DFT results

cadmium hafnate (CdHfO₃) (Cmcm), using the CaHfO₃ cell parameters by PBEsol => wavenumber of the lowest-lying optical phonon at the Brillouin zone centre (negative if imaginary) 31.38 cm⁻¹
As₂CaLuNi₂ (P3̄m1) by LDA => near-Fermi-level density of states (DOS, window half-width ≈ 0.2 eV) 0.469 states/eV per atom
In₂S₂Te (I4₁md) by LDA => mean atomic volume 29.6 Å3/atom
In₂NbRh₄Ta₃ (Amm2), under biaxial strain of +1.6% in the (010) plane by r2SCAN (remark: without LO-TO splitting) => highest phonon wavenumber at q = 0 (without LO–TO splitting) 240 cm⁻¹
RbCdSbBr6 (P312) by r2SCAN+SOC => ΔEf -1.22 eV per atom
Br₆Na₂SnSr (R3) by PBEsol (remark: without LO-TO splitting) => highest phonon wavenumber at q = 0 (without LO–TO splitting) 157 cm⁻¹
Ba₂O₆SbTl (I4/m) by LDA => ΔEf -2.26 eV per atom
Al₃GaP₂Sb₂ (R3m) by SevenNet-0 (machine-learned potential) => mean atomic volume 25.1 Å3/atom
AsCdPPb (R3m) by LDA => ΔEf 0.11 eV per atom
Co₃Si₄V (R3) by r2SCAN => theoretical bandgap energy 0.00 eV
Al₂C (P3̄m1), using the Al₂B cell parameters by LDA => near-Fermi-level density of states (DOS, window half-width ≈ 0.2 eV) 0.389 states/eV per atom
CaLaIrCu (P3m1) by PET-OMat-S (machine-learned potential) => B0 62 GPa
Y2NiZn (Fm-3m) by HISS => theoretical bandgap energy 0.00 eV
Al₄N₃P (P4̄3m) by r2SCAN => a 4.654 Å, D_calc 2.980 g/cc, nearest-neighbor distance averaged over all atoms 1.992 Å
Ag₃MgPd₂ (P6/mmm) by PBEsol => C33 220.9 GPa, C44 38.61 GPa, Poisson's ratio (Voigt–Reuss–Hill average) 0.331, speed of sound (longitudinal, polycrystalline) 4.427 km/s, polycrystalline shear wave velocity 2.224 km/s, θD from the mean sound velocity 282.6 K
AlAs₂Ga₅N₄ (P3m1) by r2SCAN => near-Fermi-level density of states (DOS, window half-width ≈ 0.4 eV) 0.209 states/eV per atom